DFT results

MgCrIn5 (space group P4/mmm) by r2SCAN => mean Bader charge (Mg) 1.53 e, mean Bader charge (Cr) 0.37 e, mean Bader charge (In) -0.38 e
AlMg2Y (space group F-43m, no. 216) by r2SCAN => volume 22.3 Å³ per atom
Sr2ZnGa (space group Fm-3m) by r2SCAN => nearest neighbours (Sr–Ga) 3.36 Å, nearest neighbours (Sr–Zn) 3.36 Å
ZrTe4 (space group P4/mcc) by r2SCAN+rVV10 => plasma frequency 1.95 eV, rms Fermi velocity 4.26 ×10⁵ m/s, resistivity times mean free path 59.2 ×10⁻¹⁶ Ω m², lowest plasma frequency 1.88 eV, highest plasma frequency 2.08 eV, resistivity times mean free path along best axis 46.5 ×10⁻¹⁶ Ω m²
sodium trihydrogen selenite (space group P2_1/c, no. 14) by r2SCAN => bulk over shear modulus 1.50, longitudinal sound speed 3.54 km/s, transverse sound speed 2.10 km/s, mean sound speed 2.33 km/s, Debye temperature 303 K, minimum lattice thermal conductivity 0.82 W/(m K)
alpha-lithium ditellurite by r2SCAN+rVV10 shifted to the HSE06 gap => refractive index at 589 nm (nearly perpendicular to the bc plane) 1.94, refractive index at 589 nm (along b) 2.01, refractive index at 589 nm (at 3° from c) 2.15
Pt6VZr (space group P4/mmm, no. 123) by r2SCAN (remark: metallic, and in good metals electrons carry most of the heat) => bulk over shear modulus 2.27, longitudinal sound speed 4.70 km/s, transverse sound speed 2.48 km/s, mean sound speed 2.77 km/s, Debye temperature 330 K, minimum lattice thermal conductivity 0.86 W/(m K)
PdCdSr3O6 (space group R-3c, no. 167) by r2SCAN shifted to the HSE06 gap => onset of direct absorption at 1 per μm 3.72 eV, computed onset above band gap 0.19 eV, onset of direct absorption at 10 per μm 3.98 eV, direct absorption at 589 nm 0.00 per μm, efficiency of an ideal solar cell 0.5 μm thick by direct absorption 0.5 %